DFT results

At the GGA-PBEsol level, Al on the Si site at the (011) twin boundary in C54 TiSi2 (one impurity atom per 1.13 nm², a being the shortest cell edge and c the longest) (remark: not checked against measurements) shows a segregation energy at the most stable site, relative to a substitutional site in bulk TiSi2 (negative = favorable segregation) of 0.00 eV.